We ran PBEsol+SOC on the (111) facet of cesium uranium bromide Cs₂UBr₆ (Fm3̄m) (19.1 Å film) (remark: doubtful: differences from other cells or methods may come from unequal k-meshes, smearings or other settings) and found that its specific surface energy is 0.07 J/m^2. We ran DFT (LDA) on a neutral Li interstitial in Y6VO12 (R-3) (38-atom cell) (remark: doubtful: a missing or small moment may come from starting with too little spin, or none) and found that its total spin magnetic moment of the cell is 0.000 μB and its maximum site-projected spin moment is 0.000 μB. We ran DFT-PBEsol on Ti₃Ni₄Ge₂Si₂ (Immm) and found that its formation energy per atom is -0.78 eV/atom. We ran DFT-r2SCAN on a thin (001)-oriented layer of Cr-Rh compound Cr₂Rh₅ (about 10 Å thick ({11-23} on the underlying hexagonal axes)) (remark: doubtful) and found that its net spin moment is 0.46 Bohr magnetons per atom.